First-principles data

PBEsol ΔSCF on r²SCAN+rVV10 geometries gives a C atom (in CO; bonded to O, and to N and Ga of the surface) of reacted CO (turned into CH2NO (with NH2 from the slab, on Ga)) on NH2/H-terminated GaN(10-10) (one NH2 on each top-layer Ga, one H on each top-layer N) (coverage 1.01 per nm²) (remark: not checked against measurements; other products may be lower; less sure, as electrons probably drifted into a level that the hole pulls down) a C 1s BE shift (reference: C attached to O in CO vapor) of -5.41 eV.
PBEsol ΔSCF on r²SCAN+rVV10 geometries predicts that a C atom (in C2H5; bonded to 3 H and C; one of 2 alike) of reacted GaEt3 (split into C2H5Ga (on Pt) and 2 × C2H5 (on Pt)) on bare Pt(111) (coverage 0.94 per nm²) (remark: not checked against measurements; other products may be lower) has a ΔBE (C 1s, adsorbate-free surface WF added) vs. C bonded to 3 H and C in TEGa gas of -0.85 eV.
PBEsol ΔSCF on r²SCAN+rVV10 geometries predicts that a C atom (in C3H9Si; bonded to 3 H and Si; C-Si 1.86 Å; one of 2 alike) of reacted SiMe3Cl (split into C3H9Si (on N) and Cl (on Si)) on β-Si3N4 (10-10) surface without adsorbates (coverage 0.76 per nm²) (remark: not checked against measurements; other products may be lower) has a C 1s core-level shift with respect to C bound to 3 H and Si in gaseous trimethylchlorosilane of -1.21 eV.
HSE06 ΔSCF on r²SCAN+rVV10 geometries predicts that a C atom (in C2H5; bonded to 3 H and C) of the adsorbed product of the step ZnEt2 → ZnEt* + Et* on bare InP (110) substrate (coverage 0.68 per nm²) (remark: not checked against measurements; the product may have lower forms) has a C 1s binding energy shift vs. C bonded to 3 H and C in gas-phase DEZ of -1.17 eV.